Calculations on TiWGe2Si2 (space group C2, no. 5) with DFT (PBEsol) yield a ⟨d_NN⟩ (W site, 14-fold coordination) of 2.855 Å.